Within r2SCAN meta-GGA, UTh₂Gd₂O₁₀ (R3̄m, #166) is found to have a net spin moment of 0.00 μB per atom.

The (10-14) surface of Sc2GaTe (P63/mmc) was studied in r2SCAN meta-GGA, where its E_surf equals 1.06 J m⁻².

Al₅O₃N₃(111) surface (Pmm2, #25) was studied in r2SCAN meta-GGA (remark: may be polar), where its E_surf equals 2.45 J m⁻².

Within r2SCAN meta-GGA, the (110) surface of PrCuAl3 (I4mm) is found to have a vacuum work function of 3.93 eV.

Cs3SbSe4 (Pnma) was studied in HSE06+D3, where its E_form equals -1.05 eV atom⁻¹.

NaNi2SnTe2 (P63/mmc) was studied in r2SCAN meta-GGA (remark: the magnetic order is undecided), where its net spin moment equals 0.00 μB per atom.

Within r2SCAN+U, V₃Al₂Na₃O₁₂ (Ia3̄d, #230) is found to have a theoretical direct band gap of 3.74 eV.

Within HSE06 hybrid DFT, MgHo₂GeO₆ (P2₁/c, #14) is found to have a mass density of 8.05 g cm⁻³ and a decomposition energy ΔE_d (compound minus competing phases) of 9 meV per atom.

Within r2SCAN meta-GGA, Ac2ScGaO6 (P21/c) is found to have a theoretical energy band gap of 4.84 eV.

Within r2SCAN meta-GGA, AlInTi₄N₂(012) surface (Pmmn, #59) is found to have an E_surf of 1.85 J m⁻².

Within r2SCAN+U, CoCuO₂ (P4₂/mmc, #131) is found to have a mass density of 5.67 g cm⁻³ and a decomposition energy ΔE_d (compound minus competing phases) of 63 meV per atom.

Within HSE06 hybrid DFT, MgZnC₂N₄ (I2₁2₁2₁, #24) is found to have a theoretical energy band gap of 5.14 eV.

Within HSE06 hybrid DFT, Al₂GeO₅ (Cc, #9) is found to have a theoretical direct band gap of 5.99 eV and a theoretical SOC-corrected band gap of 5.99 eV.

Within r2SCAN meta-GGA, AlCuCa (P6̄m2, #187) is found to have a volume per atom of 21.3 Å3/atom.

TlHg₃Hf₄N₂ (P3̄m1, #164) was studied in r2SCAN meta-GGA, where its mass density equals 14.42 g cm⁻³, its cohesive energy (E_coh) equals 4.66 eV atom⁻¹ and its electronic DOS g(E_F) equals 0.30 per eV per atom.

The (10-11) surface of HfTiTaC2N (P63mc) was studied in r2SCAN meta-GGA, where its E_surf equals 2.65 J m⁻².